First-principles data

NaLi3Si4O10 (C2/m, monoclinic); r²SCAN+rVV10; net magnetization: 0.00 μB/atom
Ca11MgGa8Al3Si12AsN36 (P1, triclinic); hybrid DFT (HSE06); computed Eg: 3.57 eV
TaW2MoTcO15 (P-1, triclinic); DFT (r2SCAN); cell volume per atom: 14.1 Å3/atom
InTaW8Se6S12 (P6_3/mmc, hexagonal); r²SCAN+rVV10; cell volume per atom: 22.2 Å3/atom
Ag2MgGeTe4 (I-42m); r²SCAN+rVV10; net magnetization: 0.00 μB/atom
HfSiAs (Pnma), (102) surface; DFT (r2SCAN); surface formation energy: 1.36 J/m2
ScTi5N4(010) (Pmmm, orthorhombic); DFT (r2SCAN); work function Φ: 2.55 eV
V8GaC4 (C2/m, monoclinic); r²SCAN+rVV10; bulk modulus B: 221 GPa